We ran r²SCAN+rVV10 on AuSe2Sn3 (No. 139) and found that its mean Au Bader volume is 27.1 Å^3, its mean Sn Bader volume is 21.9 Å^3 and its mean Se Bader volume is 27.8 Å^3.
We ran r²SCAN+U on Li2BaMnV2O8 (P-3) and found that its mean Li Bader volume is 3.1 Å^3, its mean Ba Bader volume is 22.6 Å^3, its mean Mn Bader volume is 9.7 Å^3, its mean V Bader volume is 7.5 Å^3 and its mean O Bader volume is 15.1 Å^3.
We ran r2SCAN on AuInNiPd (No. 216) and found that its mean Ni Bader volume is 12.5 Å^3, its mean Pd Bader volume is 16.1 Å^3, its mean Au Bader volume is 18.7 Å^3 and its mean In Bader volume is 15.2 Å^3.
We ran r2SCAN on La2Cu4Ga3Al (P-4m2) and found that its mean La Bader volume is 21.9 Å^3, its mean Cu Bader volume is 18.1 Å^3, its mean Ga Bader volume is 18.4 Å^3 and its mean Al Bader volume is 12.5 Å^3.